First-principles data

r²SCAN+rVV10 with HSE06 band edges run on InScTe3 (Cmc21, no. 36), native In interstitial (In(i)) (remark: further charges may be stable) finished: zero-phonon line for electron capture in charge state +2 = 0.95 eV, structural relaxation energy after a defect of charge +2 captures an electron = 0.13 eV, average phonon energy for electron capture in charge state +2 = 17 meV, Huang–Rhys factor (lower bound) for electron capture in the +2 charge state = 7.5, classical barrier for electron capture by multiphonon emission at a center of charge +2 = 1.32 eV, luminescence band maximum for radiative capture of an electron by the defect with charge +2 = 0.82 eV
r²SCAN with HSE06 band edges run on Au2BaP4 (Fddd, no. 70), missing P atom (VP) finished: zero-phonon line for electron capture in charge state 0 = 0.35 eV, structural relaxation energy after a defect of charge 0 captures an electron = 0.19 eV, average phonon energy for electron capture in charge state 0 = 21 meV, Huang–Rhys factor (lower bound) for electron capture in the 0 charge state = 9.2, classical barrier for electron capture by multiphonon emission at a center of charge 0 = 0.03 eV
r²SCAN with HSE06 band edges run on monocalcium silicate-walstromite, O-site Cl (ClO), Wyckoff site 2i, x = 0.41, y = 0.38, z = 0.41 finished: zero-phonon line energy E_ZPL for capture of a hole by the defect with charge -1 = 4.32 eV, Franck–Condon relaxation energy on hole trapping by the -1 charge state = 1.62 eV, mean phonon energy ħω for hole capture at q = -1 = 64 meV, lower bound on the Huang–Rhys factor S for hole capture in charge state -1 = 25.4, classical hole capture barrier (q = -1) = 1.12 eV, PL peak position for radiative hole capture by the -1 charge state = 2.70 eV
r²SCAN with HSE06 band edges run on calcium pyrovanadate (Ca2V2O7) (C2/m, no. 12), Ca-site Dy (Dy(Ca)) (remark: further charges may be stable) finished: zero-phonon line energy E_ZPL for capture of a hole by the defect with charge 0 = 3.72 eV, Franck–Condon relaxation energy on hole trapping by the 0 charge state = 0.84 eV, mean phonon energy ħω for hole capture at q = 0 = 93 meV, lower bound on the Huang–Rhys factor S for hole capture in charge state 0 = 9.1, classical hole capture barrier (q = 0) = 2.48 eV, PL peak position for radiative hole capture by the 0 charge state = 2.88 eV
r²SCAN+rVV10 with HSE06 band edges run on zinc blende magnesium telluride, Mg-site Li (LiMg) (remark: further charges may be stable) finished: zero-phonon line for electron capture in charge state 0 = 2.43 eV, structural relaxation energy after a defect of charge 0 captures an electron = 0.58 eV, average phonon energy for electron capture in charge state 0 = 25 meV, Huang–Rhys factor (lower bound) for electron capture in the 0 charge state = 23.4, classical barrier for electron capture by multiphonon emission at a center of charge 0 = 1.48 eV, luminescence band maximum for radiative capture of an electron by the defect with charge 0 = 1.85 eV
r²SCAN with HSE06 band edges run on tricalcium tungstate (Ca3WO6) (R-3, no. 148), H at an interstitial site (H(i)) finished: zero-phonon line energy E_ZPL for capture of a hole by the defect with charge 0 = 3.64 eV, Franck–Condon relaxation energy on hole trapping by the 0 charge state = 1.05 eV, mean phonon energy ħω for hole capture at q = 0 = 78 meV, lower bound on the Huang–Rhys factor S for hole capture in charge state 0 = 13.5, classical hole capture barrier (q = 0) = 1.59 eV, PL peak position for radiative hole capture by the 0 charge state = 2.59 eV
r²SCAN+rVV10 with HSE06 band edges run on Ca2P2Sr (P-3m1, no. 164), P-site O (OP) finished: zero-phonon line energy E_ZPL for capture of a hole by the defect with charge 0 = 1.81 eV, Franck–Condon relaxation energy on hole trapping by the 0 charge state = 0.65 eV, mean phonon energy ħω for hole capture at q = 0 = 30 meV, lower bound on the Huang–Rhys factor S for hole capture in charge state 0 = 21.8, classical hole capture barrier (q = 0) = 0.52 eV, PL peak position for radiative hole capture by the 0 charge state = 1.16 eV
r²SCAN with HSE06 band edges run on AsIrSb (P21/c, no. 14), As-site C (CAs) (remark: further charges may be stable) finished: zero-phonon line for electron capture in charge state 0 = 0.88 eV, structural relaxation energy after a defect of charge 0 captures an electron = 0.49 eV, average phonon energy for electron capture in charge state 0 = 20 meV, Huang–Rhys factor (lower bound) for electron capture in the 0 charge state = 24.4, classical barrier for electron capture by multiphonon emission at a center of charge 0 = 0.08 eV, luminescence band maximum for radiative capture of an electron by the defect with charge 0 = 0.39 eV